[r2SCAN+rVV10] Ba2InBiO [P21/m], at 300 K: median v_g (heat carriers, lowest-κ direction) = 1.0 km/s, median phonon lifetime (heat-carrying modes, minimum-κ direction) = 18 ps
[r2SCAN+U] V2SiO5 [Fddd], temp. 600 K: median speed of heat-carrying phonons along the highest-κ direction = 3.3 km/s, median heat-carrier lifetime in the most thermally conductive direction = 1.7 ps
[DFT-r2SCAN] DyBi2O4I [P4/mmm], temp. 300 K: median speed of heat-carrying phonons along the highest-κ direction = 1.7 km/s, median heat-carrier lifetime in the most thermally conductive direction = 11 ps
[r2SCAN+rVV10] 2H-WSe2 [P63/mmc], temp. 600 K: median v_g (heat carriers, lowest-κ direction) = 1.1 km/s, median phonon lifetime (heat-carrying modes, minimum-κ direction) = 47 ps
[r2SCAN+rVV10] ScP2S6 [R3], at 600 K: median speed of heat-carrying phonons along the highest-κ direction = 1.9 km/s, median heat-carrier lifetime in the most thermally conductive direction = 5.5 ps
[DFT-r2SCAN] Sr2Cu2ZrS5 [C2/m], temp. 300 K: median v_g (heat carriers, lowest-κ direction) = 1.5 km/s, median phonon lifetime (heat-carrying modes, minimum-κ direction) = 8.5 ps
[r2SCAN+rVV10] Ga2AlTe3 [C2/m], at 300 K: median speed of heat-carrying phonons along the highest-κ direction = 1.4 km/s, median heat-carrier lifetime in the most thermally conductive direction = 30 ps
[DFT-r2SCAN] Cu2ZrTe2S [C2/m], temp. 300 K: median speed of heat-carrying phonons along the highest-κ direction = 1.5 km/s, median heat-carrier lifetime in the most thermally conductive direction = 20 ps